Simulation summary

Calculations on La2Rh2Pd4B (P4/mmm) with r2SCAN yield a colour CIELAB (L*) of 79, a colour CIELAB (a*) of -3, a colour CIELAB (b*) of 6 and a colour CIELAB (C*) of 6.

Calculations on the lanthanum silicide La3Si5 (P-62c) with r2SCAN yield a colour CIELAB (L*) of 76, a colour CIELAB (a*) of 1, a colour CIELAB (b*) of 0.00 and a colour CIELAB (C*) of 1.

Calculations on RhTiTe4 (C2/m) with r²SCAN+rVV10 yield a colour CIELAB (L*) of 72, a colour CIELAB (a*) of 5, a colour CIELAB (b*) of -4 and a colour CIELAB (C*) of 6.

Calculations on Sc6SiTe3Se2 (C2/m) with r2SCAN yield a colour CIELAB (L*) of 63, a colour CIELAB (a*) of -1, a colour CIELAB (b*) of 2 and a colour CIELAB (C*) of 2.

With r2SCAN, we obtain for Hf4Rh3Cu (I4/mmm) a colour CIELAB (L*) of 73, a colour CIELAB (a*) of 4, a colour CIELAB (b*) of 18 and a colour CIELAB (C*) of 18.

Calculations on Ti4Sb3 (I-43d) with r2SCAN yield a colour CIELAB (L*) of 71, a colour CIELAB (a*) of 6, a colour CIELAB (b*) of 0.00 and a colour CIELAB (C*) of 6.

Calculations on intermetallic RuZn5 (Immm) with r2SCAN yield a colour CIELAB (L*) of 71, a colour CIELAB (a*) of 2, a colour CIELAB (b*) of -5 and a colour CIELAB (C*) of 5.

With r2SCAN, we obtain for intermetallic Ba2Au5Ga2 (P4/mmm) a colour CIELAB (L*) of 73, a colour CIELAB (a*) of 4, a colour CIELAB (b*) of -1 and a colour CIELAB (C*) of 4.

With r2SCAN, we obtain for intermetallic Mg2Pd3Ga (Cmmm) a colour CIELAB (L*) of 81, a colour CIELAB (a*) of 4, a colour CIELAB (b*) of 18 and a colour CIELAB (C*) of 19.

With r2SCAN, we obtain for intermetallic UOs2 (Fd-3m) a colour CIELAB (L*) of 82, a colour CIELAB (a*) of 1, a colour CIELAB (b*) of 2 and a colour CIELAB (C*) of 2.

With r2SCAN, we obtain for intermetallic LaPtTl (P-62m) a colour CIELAB (L*) of 77, a colour CIELAB (a*) of 3, a colour CIELAB (b*) of 6 and a colour CIELAB (C*) of 7.

Calculations on intermetallic YInSn (P3m1) with r2SCAN yield a colour CIELAB (L*) of 76, a colour CIELAB (a*) of 0.00, a colour CIELAB (b*) of -6 and a colour CIELAB (C*) of 6.

With r2SCAN, we obtain for intermetallic Ba2CaZn6 (P6/mmm) a colour CIELAB (L*) of 85, a colour CIELAB (a*) of -3, a colour CIELAB (b*) of 11 and a colour CIELAB (C*) of 11.

With r2SCAN, we obtain for intermetallic Y6Ru5Zn (Immm) a colour CIELAB (L*) of 75, a colour CIELAB (a*) of 4, a colour CIELAB (b*) of 10 and a colour CIELAB (C*) of 11.

With r2SCAN, we obtain for the barium palladium phosphide BaPd4P2 (P4_2/mnm) a colour CIELAB (L*) of 72, a colour CIELAB (a*) of 1, a colour CIELAB (b*) of 4 and a colour CIELAB (C*) of 4.

With r2SCAN, we obtain for intermetallic Y2Ir2Sn (Immm) a colour CIELAB (L*) of 71, a colour CIELAB (a*) of 3, a colour CIELAB (b*) of -1 and a colour CIELAB (C*) of 3.

Calculations on the platinum aluminum silicide Pt3Al5Si (C2/c) with r2SCAN yield a colour CIELAB (L*) of 91, a colour CIELAB (a*) of -8, a colour CIELAB (b*) of 38 and a colour CIELAB (C*) of 39.

Calculations on Pt4Ca2Si3Sb (P-4m2) with r2SCAN yield a colour CIELAB (L*) of 80, a colour CIELAB (a*) of 4, a colour CIELAB (b*) of 5 and a colour CIELAB (C*) of 7.

Calculations on intermetallic Pd4GaBi5 (C2/m) with r2SCAN yield a colour CIELAB (L*) of 82, a colour CIELAB (a*) of 0.00, a colour CIELAB (b*) of 2 and a colour CIELAB (C*) of 2.

With r2SCAN, we obtain for intermetallic La5YCu6 (Immm) a colour CIELAB (L*) of 75, a colour CIELAB (a*) of 1, a colour CIELAB (b*) of -4 and a colour CIELAB (C*) of 4.

With r2SCAN, we obtain for Ga2Mn6CN (Fm-3m) a colour CIELAB (L*) of 77, a colour CIELAB (a*) of -3, a colour CIELAB (b*) of 3 and a colour CIELAB (C*) of 4.

With r2SCAN, we obtain for Ba5AuIn4 (P4/mmm) a colour CIELAB (L*) of 83, a colour CIELAB (a*) of -3, a colour CIELAB (b*) of 5 and a colour CIELAB (C*) of 6.

With r2SCAN, we obtain for intermetallic MgFeRh2 (Fm-3m) a colour CIELAB (L*) of 82, a colour CIELAB (a*) of 0.00, a colour CIELAB (b*) of -1 and a colour CIELAB (C*) of 1.

Calculations on La5Rh2Pt2 (Cmce) with r2SCAN yield a colour CIELAB (L*) of 77, a colour CIELAB (a*) of 2, a colour CIELAB (b*) of 1 and a colour CIELAB (C*) of 3.

Calculations on intermetallic Ca2Rh2Al3 (C2/m) with r2SCAN yield a colour CIELAB (L*) of 75, a colour CIELAB (a*) of -1, a colour CIELAB (b*) of 0.00 and a colour CIELAB (C*) of 1.

Calculations on Ga5Al (I4/mcm) with r2SCAN yield a colour CIELAB (L*) of 95, a colour CIELAB (a*) of 0.00, a colour CIELAB (b*) of -1 and a colour CIELAB (C*) of 1.

With r2SCAN, we obtain for the lanthanum palladium germanide LaPdGe (I4_1md) a colour CIELAB (L*) of 70, a colour CIELAB (a*) of 9, a colour CIELAB (b*) of -1 and a colour CIELAB (C*) of 10.

Calculations on intermetallic Y3Ni4Zn7 (C2/m) with r2SCAN yield a colour CIELAB (L*) of 82, a colour CIELAB (a*) of 0.00, a colour CIELAB (b*) of 1 and a colour CIELAB (C*) of 1.

Calculations on intermetallic Pd3Au8 (C2/m) with r2SCAN yield a colour CIELAB (L*) of 80, a colour CIELAB (a*) of 2, a colour CIELAB (b*) of 4 and a colour CIELAB (C*) of 5.

Calculations on Ca3Te2 (R-3m) with r²SCAN+rVV10 yield a colour CIELAB (L*) of 50, a colour CIELAB (a*) of 3, a colour CIELAB (b*) of 3 and a colour CIELAB (C*) of 5.

Calculations on the potassium silver fluoride KAgF5 (C2/m) with r2SCAN yield a colour CIELAB (L*) of 68, a colour CIELAB (a*) of 1, a colour CIELAB (b*) of 7 and a colour CIELAB (C*) of 7.

With r2SCAN, we obtain for intermetallic Mo3Rh2Pt2 (P-1) a colour CIELAB (L*) of 85, a colour CIELAB (a*) of 0.00, a colour CIELAB (b*) of 0.00 and a colour CIELAB (C*) of 1.